Computed values

When Rh7Si [Fm-3m] is calculated with r2SCAN meta-GGA, the E_f is -0.21 eV per atom. We ran r2SCAN meta-GGA on C49 zirconium disilicide (+0.75% uniaxial deformation along [100]) and found that its theoretical electronic band gap is 0.00 eV. In experiments on unstrained ZrSi2 (Cmcm), the band gap is 0 eV (metallic, no gap). We ran WC on hexagonal MnWC₂ (manganese tungsten carbide) [P6₃/mmc, #194] (remark: doubtful: it includes the strain energy of another functional's geometry) and found that its E_f is -0.01 eV per atom. We ran HSE06+D3 on orthorhombic Cl₃OP [Pmn2₁, #31] (pressure: 4.5 GPa) and found that its theoretical minimum direct band gap is 6.393 eV and its 50th-percentile optical transition energy is 12.07 eV.